compound, system, theory, remark, core-level Ga 2p binding-energy shift (relative to its element's mean in the defect-free film) [eV]
InGaZnO4 with an amorphous structure, "Ga atom (neighbours O at 1.86, 1.91, 1.93, 1.95 and 2.17 Å; nearest metal Ga at 2.76 Å), defect-free, quenched sample 8", r²SCAN ΔSCF, not checked against measurements; a learned potential made the glass, 0.27
Ga2O3 with an amorphous structure, "Ga atom (with a share of the trapped electrons; neighbours O at 1.85, 1.93, 2.04 and 2.12 Å; nearest metal Ga at 2.48 Å; 2.69 Å from the defect) at interstitial H (charge -1; as a hydroxyl; nearest metals Ga at 2.4 Å, Ga at 2.7 Å, Ga at 3.6 Å, Ga at 3.7 Å and Ga at 3.7 Å)", HSE06 ΔSCF on r²SCAN geometries, "not checked against measurements; a learned potential made the glass; metals trap two of the electrons, and in HSE06 such forms are almost never as stable as charge +1; without the cell's charged background, about 0.2 eV higher per unit of positive charge", -0.67